With HSE, we obtain for AlB2-type zirconium diboride (remark: doubtful: it includes the strain energy of another functional's geometry) a ΔHf of -1.11 eV/atom. When it is measured, the formation enthalpy is -76 kcal/mol.
Calculations on Ni substituting for Sn in α-SnS [Pnma] (1 in 16) with r2SCAN+rVV10 yield a computed widest gap in the density of states around EF of 0.508 eV and a computed energy separation between the highest filled and lowest empty states of 0.326 eV. As measured, undoped SnS (orthorhombic, Pnma) has a band gap of 1.08 eV.
Calculations on Hf2 La2 O5 Se2 [I4/mmm, no. 139] with N12 (remark: doubtful: it includes the strain energy of another functional's geometry) yield a ΔHf of -3.09 eV/atom.
With PET-OMAD-S (machine-learned potential), we obtain for a neutral Hf-on-Zn antisite defect in Hf1 Rh1 Sc1 Zn1 [F-43m, no. 216] (relative to the pure elements, supercell of 32 atoms) an E_f of 1.63 eV.
With HSE, we obtain for Mg3 Se4 Te2 Zn3 [P3m1, no. 156] a computed widest gap in the density of states around EF of 1.933 eV and a computed energy separation between the highest filled and lowest empty states of 1.933 eV.
Calculations on orthorhombic MnAl6 with HSE yield a density of states within about 0.4 eV of the Fermi energy of 0.212 states/eV per atom.
Calculations on a (100) slab of Cu3 Pt4 W1 [I4/mmm, no. 139] (thickness t = 9.7 Å) with r²SCAN yield a density of states within about 0.2 eV of the Fermi energy of 0.627 states/eV per atom.
With HSE, we obtain for a Pb-on-K substitution in potassium tantalate (KTaO3) [Pm-3m, no. 221] (site fraction 1/8) a computed widest gap in the density of states around EF of 3.591 eV and a computed energy separation between the highest filled and lowest empty states of 0.000 eV. When undoped KTaO3 (perovskite, cubic, Pm-3m) is measured, the band gap is 3.62 eV (286 K, second of two analyses, Faraday effect).
With r²SCAN, we obtain for a (100) slab of Al1 As1 In2 N2 [Imm2, no. 44] (thickness t = 5.5 Å) an electron affinity of 4.51 eV.
Calculations on HfCu2 [I4/mmm] with PET-OMat-S (machine-learned potential) yield a ΔHf of -0.14 eV/atom.
With AM05, we obtain for Pd3 S4 [Fd-3m, no. 227] a density of states within about 0.4 eV of the Fermi energy of 0.454 states/eV per atom.
Calculations on a neutral vacancy on the N sublattice (next to 6 Ta) in N1 Nb1 Ta1 [P-3m1, no. 164] (relative to the pure elements, supercell of 24 atoms) with r2SCAN+D3(BJ) yield an E_f of 2.91 eV.